Computed values

Within DD-RSH-CAM, a substitutional Al impurity at the Ge site in orthorhombic germanium(IV) sulfide (8a site at (0, 0, 0)) is found to have a (0/+) charge transition level above the VBM of 0.72 eV, a (0/+) charge transition level below the CBM of 3.66 eV, a (-/0) charge transition level above the VBM of 1.26 eV and a (-/0) charge transition level below the CBM of 3.12 eV.